r2SCAN molecular dynamics run on rearranged form of bare monoclinic ZrO2(001), recoil ejection of O from the surface, kick along the outward normal to the O atom, which has 3 O-Zr bonds to the surface and lies 1.62 Å below the highest atom, 1.07 nm² cell at 0 K, one trajectory after a recoil of 12.44 eV finished: rise of the O (at 40.57 fs) = 3.53 Å, rise of the O (at 50.78 fs) = 4.03 Å, rise of the O (at 62.64 fs) = 4.51 Å, rise of the O (at 78.47 fs) = 5.04 Å, rise of the O (at 96.2 fs) = 5.53 Å